| crystal | theory | remark | result |
|---|---|---|---|
| a-La₀.₉Al₀.₁O₁.₅/GaN gate stack | r²SCAN with hybrid band edges | a learned potential made the glass; this method failed a lab check: barrier for electrons | electron barrier 1.804 eV |
| Sc₂O₃(110) with a Ca(111) overlayer | r²SCAN+rVV10 | - | spacing 1.83 Å |
| PtSi in contact with CdSe(0001) | r2SCAN | - | interface energy 0.69 J/m² |
| Si₃Ge(110) [P4̄m2] [diamond structure (100)] on top of BiOF(001) [P4/nmm] | r²SCAN+rVV10 with HSE06 band edges | - | valence offset (film less substrate) 2.61 eV |
| BiLuO₃/LaScO₃ heterojunction, coherently strained to (001)-oriented BiLuO₃ | a dielectric-dependent hybrid + spin-orbit coupling | this method failed a lab check: barrier for electrons | electron barrier from the first layer into the second 1.551 eV |
| VB(010) [Cmcm]/ZnGa₂O₄(100) [Fd3̄m] interface | r²SCAN+rVV10 with HSE06 band edges | this method failed a lab check: a barrier's change between two metals on one substrate | electron barrier 1.81 eV; hole barrier 2.61 eV |
| I-42d CuInSe2(103) on I-42d CuAlSe2(103), fit 2 | r²SCAN+rVV10 | not checked against measurements | valence offset (film less substrate) 0.15 eV; conduction offset (film less substrate) -1.35 eV |
| MgAu(110) [Pm3̄m]/SnS₂(0001) [P3̄m1] interface | r²SCAN+rVV10 | this method failed a lab check: work of separation | work of separation 0.89 J/m² |
| Ba(110) on In2O3(01−12) (corundum structure) | r²SCAN+rVV10 | - | spacing 0.37 Å |
| FeAs₂(010) [Pnnm]/La₂Si₂O₇(001) [P2₁/c] interface | r²SCAN+rVV10 | - | work of separation 0.64 J/m²; shortest distance across 1.96 Å; interface dipole 1.73 eV |
| Ni(111) [Fm3̄m]/BeSe(111)A [F4̄3m] interface | r²SCAN+rVV10 with HSE06 band edges | this method failed a lab check: a barrier's change between two metals on one substrate | electron barrier 1.52 eV; hole barrier 1.81 eV |
| Pm-3m NdCd(100) on Cmc21 Sr2Nb2O7(010) | r²SCAN+rVV10 | - | shortest distance across 2.22 Å; interface dipole -0.66 eV |